Calculated properties

PET-OMat-S (machine-learned potential) predicts that Au2CuLa2Pt3 (space group Cm) ((001) biaxial strain, ε = +1.2%) has a strain energy Es of 2.182 meV atom⁻¹ and an average in-plane normal stress (+ tensile, − compressive) of 1.368 GPa.

DFT-PBEsol predicts that Ba2O6PbTi (space group Fm-3m) ((001) in-plane biaxial strain of +3%, no out-of-plane cell relaxation) (remark: doubtful) has a conduction-band effective mass of 0.35 m_e.

DFT-r2SCAN predicts that F4O2TeTl2 (space group I4/m) has a conduction-band effective mass of 0.90 m_e.

DFT-PBEsol predicts that C2FeSc (space group P4/nmm) has a volume of 9.9 Å³ per atom.

DFT-r2SCAN predicts that Cu3In3Ni2Pd4 (space group P3m1) has a cell length a of 4.365 Å, a lattice parameter c of 10.69 Å, a ρ of 10.15 g/cm^3, an avg. NN distance rNN of 2.584 Å, a minimum first-shell distance around Pd of 2.579 Å and a maximum first-shell bond length around palladium of 3.247 Å.

PET-OMAD-S (machine-learned potential) predicts that GaNi5P (space group P4/mmm) ((100) in-plane biaxial strain of +2%, no out-of-plane cell relaxation) has a strain energy Es of 11.37 meV atom⁻¹ and an average in-plane normal stress (+ tensile, − compressive) of 7.813 GPa.

SevenNet-0 (machine-learned potential) predicts that Sn3AsO4F3 (space group R3) has a volume of 19.8 Å³ per atom.

DFT-PBEsol gives La2CuN3 (space group Immm) (+1.2% biaxial strain in the (100) plane) an average DOS within approximately ±0.2 eV of the Fermi level of 0.695 states/eV per atom, a spin polarisation near the Fermi level of -17.21 %, a maximum local spin moment of 0.083 μB, a strain energy Es of 3.932 meV atom⁻¹ and an average in-plane normal stress (+ tensile, − compressive) of 3.349 GPa.